| Formula | Case | Method | Remark | Result |
|---|---|---|---|---|
| V_O + NH complex near the a-La$_2$O$_3$/a-SiO$_2$ interface | distance from interface 1 into the amorphous La$_2$O$_3$: 0.5 Å | TASK | one site in one model; a metastable level in HSE06; the glass itself may hold the carrier; the same calculation in HSE06 missed its lab check | transition level above valence band of amorphous La2O3 (+1/0) 0.55 eV; transition level above valence band of amorphous La2O3 (0/-1) 4.64 eV |
| an O vacancy with added 2 H near the interface of amorphous La2O3 on amorphous HfO2 | 0.5 Å into the amorphous HfO2 from interface 1 | TASK | one site in one model; a metastable level in HSE06; the passivant doesn't stay bonded at the defect; includes a wider rearrangement of the stack; its depth differs with its charge; the same calculation in HSE06 missed its lab check | transition level above valence band of amorphous La2O3 (+4/+3) 2.99 eV |